1. InBi2Ga3N6 (P31m, trigonal), lattice fixed to that of Y2InGa3N6: DFT-PBEsol nearest-neighbor distance averaged over all atoms 1.995 Å, mean bond length between the Bi site and its 4 nearest neighbours 2.296 Å
2. HfNbNi2 (P4/mmm, tetragonal): DFT-PBEsol (remark: doubtful) nearest-neighbor distance averaged over all atoms 2.650 Å, unit-cell edge length c 6.239 Å, mean bond length between the Nb site and its 8 nearest neighbours 2.620 Å
3. lonsdaleite-type Sn: DFT-PBEsol nearest-neighbor distance averaged over all atoms 2.825 Å, a 4.610 Å, unit-cell edge length c 7.571 Å, mean bond length between the Sn site and its 4 nearest neighbours 2.828 Å
4. Sb2GaP2As (P3m1), on the lattice of In2GaP2As: DFT-PBEsol nearest-neighbor distance averaged over all atoms 2.432 Å, mean bond length between the Sb site and its 4 nearest neighbours 2.596 Å